First-principles data

Calculations on a K atom occupying a Pb lattice site (K_Pb) in tetragonal PbTiO3 with DD-RSH-CAM (remark: a charge may not be stable; a further charge may be stable; this method missed its lab check) yield a max. stable charge state q of 1 e and a minimum stable charge state of -1 e.
With hybrid DFT (HSE06), we obtain for an Ar interstitial defect (Ar_i) in cubic BAs (remark: the carriers may be the host's own; a lower state may be missing; this method missed its lab check) a max. stable charge state q of 1 e and a minimum stable charge state of 0.00 e.
Calculations on a Bi atom occupying a Cd lattice site (Bi_Cd) in wurtzite CdS (space group P63mc) with DD-RSH-CAM (remark: a further charge may be stable; a charge may not be stable) yield a max. stable charge state q of 2 e.
Calculations on a C interstitial defect (C_i) in MgZn7Se8 (space group F-43m) (an ordered alloy) with DD-RSH-CAM (remark: a lower state may be missing; this method missed its lab check) yield a max. stable charge state q of 3 e and a minimum stable charge state of -2 e.
With r²SCAN with HSE06 band edges, we obtain for a Pd atom occupying an Al lattice site (Pd_Al) in InAl7N8 (space group Cm) (an ordered alloy, on the 2a site with 4 N neighbours at a mean 1.91 Å) (remark: a charge may not be stable) a max. stable charge state q of 2 e.
Calculations on an Ag atom occupying a Si lattice site (Ag_Si) in HfSiO4 (space group I41/amd) with hybrid DFT (HSE06) (remark: a further charge may be stable) yield a max. stable charge state q of 1 e and a minimum stable charge state of -3 e.
With DD-RSH-CAM, we obtain for a H atom occupying a P lattice site (H_P) in GaAl3P4 (space group P-43m) (an ordered alloy) a max. stable charge state q of 2 e.
With r²SCAN with HSE06 band edges, we obtain for a Ru atom occupying an Al lattice site (Ru_Al) in InAlP2 (space group P-4m2) a max. stable charge state q of 1 e.